Simulation summary

## amorphous indium gallium zinc oxide with an atomic ratio of In:Ga:Zn = 1:3:6, O atom (bonded to 3 Ga at 1.86 to 1.89 Å), pristine structure from quench run 7
r2SCAN results
remark: such values missed their lab check; a learned potential made the glass
C_Q (e²qQ/h) of ¹⁷O: 5.53 MHz
EFG tensor asymmetry: 0.11

## gas-phase dissociative electron attachment e⁻ + YCl2(NHtBu) → YCl(NHtBu) + Cl⁻
r2SCAN-D4//ωB97X-D3(BJ) results
remark: not checked against measurements
thermodynamic threshold (T = 0 K): 1.83 eV

## the reaction Si2H6* → 2 SiH3* on Si-terminated TaSi2(10-12) precovered with 9.2 Cl per nm², 1.53 nm² cell
harmonic transition-state theory on rev-vdW-DF2 results
remark: this method missed its lab check on clean surfaces' barriers; the surface itself rearranges; the layer rearranges into a higher form than its reference, and a lower one may exist; the layer has a lower arrangement that the search missed; counts from the reactant's rearranged layer; the top may be too high, as its layer is in a higher form than the reactant's; may include a further rebuilding of the surface; the layer is metastable; only an estimate, as no saddle converged
log10 of the reverse reaction rate per site in s⁻¹ at unit coverages and 300 °C: 0.0

## amorphous gallium zinc oxide with an atomic Ga:Zn ratio of 1:2, H atom (of a hydroxyl; nearest O at 0.971 and 2.42 Å; its O has Zn at 1.94 Å (which has 4 O), Zn at 2.04 Å (4 O), Zn at 2.14 Å (4 O)) at an O vacancy holding two H (charge +2; as one H on metal and a hydroxyl; the missing O was bonded to 1 Ga and 3 Zn; nearest metals Ga at 1.7 Å, Zn at 2.1 Å, Zn at 2.3 Å, Zn at 2.9 Å and Ga at 3.4 Å)
HSE06 on r2SCAN geometries results
remark: such values missed their lab check, which had only other elements; a learned potential made the glass
electric quadrupole coupling constant C_Q of the ²H nucleus: 0.282 MHz
EFG tensor asymmetry: 0.06